First-principles data

single water molecule incorporated molecularly or as two hydroxyl groups in melt-quenched amorphous InGaZnO4 (270 K/ps), at a site beside a void where it rests at charge 0 as two hydroxyls, with O bonded to Ga at 1.91 Å, In at 2.22 Å, Zn at 2.35 Å, and O bonded to Zn at 2.00 Å, Zn at 2.06 Å, In at 2.25 Å by HSE06 (relaxed in HSE06) (remark: a learned potential made the glass; not checked against measurements, and a related check on crystals missed; one site in one model; includes a lasting rearrangement of the glass) → energy of two hydroxyls relative to the intact molecule -1.05 eV